We ran r2SCAN+rVV10 on tetragonal Ge1 Si3 W2 [I4_1md] (ε = +2% along [001], all other strain components zero) and found that its D(E) averaged from about 0.4 eV below to about 0.4 eV above E_F is 0.142 states/eV per atom.
We ran optB88-vdW on Ti3Ta3Al2C4 [P-3m1] (-0.8% biaxial strain in the (11-20) plane) and found that its D(E) averaged from about 0.4 eV below to about 0.4 eV above E_F is 0.293 states/eV per atom.